DFT results

SevenNet-0 (machine-learned potential) run on AuSn2Sb2 (space group Aea2), +2% biaxial strain in the (001) plane finished: volume = 27.2 Å³ per atom